DFT results

With r²SCAN+rVV10, we obtain for MnVI6 in Fdd2 a formation enthalpy of -0.6 eV/atom.

With r²SCAN, we obtain for cubic Li4Al3Hf3O12Cl in P-43n a formation enthalpy of -3.0 eV/atom.

With optB86b-vdW, we obtain for rhombohedral Cd(NH3)I2 in R3m a V/N of 25 A^3/atom.

Calculations on Sr2ZnN2 in I4/mmm with GGA-PBE yield a ρ_calc of 4.62 g/cm³, a decomposition energy (negative if stable) of -122 meV per atom and a cohesion energy of 3.54 eV/atom.

Calculations on monoclinic ScHf4N5 in C2/m with r²SCAN yield a net magnetic moment μ of 0.0 μB/atom.

With r²SCANh, we obtain for rhombohedral La3BN4 in R-3c a V/N of 15 A^3/atom.

Calculations on Li2PdGa in F-43m with derived from the RPA on formation and cohesion (on PBEsol's orbitals) yield a formation energy per lithium atom in the random phase approximation of -1.06 eV.

Calculations on monoclinic Hg2FeWO6 in C2/m with r²SCAN+U yield a maximum on-site magnetic moment of 3.61 μ_B, a Js of 0.00 T and a ferromagnetic stabilization energy relative to the lowest competing magnetic order of -5 meV per magnetic atom.

Calculations on trigonal V2OF2 in P-3m1 with r²SCAN+U yield a net magnetic moment μ of 0.0 μB/atom.

With HSE, we obtain for tetragonal Hg2SiO4 in I41/a a theoretical smallest direct band-gap energy Eg,dir of 4.50 eV, a ρ_calc of 6.36 g/cm³ and a decomposition energy (negative if stable) of 15 meV per atom.

With HSE06+D3, we obtain for orthorhombic BeIF in Cmc21 a V/N of 22 A^3/atom.

Calculations on trigonal KLi2LuO3 in P3m1 with r²SCAN yield a V/N of 13 A^3/atom.

With r²SCAN, we obtain for monoclinic Na2Cu2F7 in C2/c a V/N of 12 A^3/atom.

Calculations on SrCoN in P42/mmc with r²SCAN yield a maximum on-site magnetic moment of 1.44 μ_B, a Js of 0.00 T, an absolute value of the spin polarization at EF of 0.0 % and a ferromagnetic stabilization energy relative to the lowest competing magnetic order of -303 meV per magnetic atom.

With HSEsol, we obtain for trigonal AgBiSnSe3 in P3m1 a theoretical smallest direct band-gap energy Eg,dir of 0.46 eV, a ρ_calc of 7.50 g/cm³ and a decomposition energy (negative if stable) of 20 meV per atom.

With r²SCAN+DMFT on the frontier bands at 600 K, we obtain for tetragonal RbSrNb2O6 in P4/mmm an instantaneous local moment √⟨m_z²⟩ from DMFT for the frontier bands of 0.70 μ_B.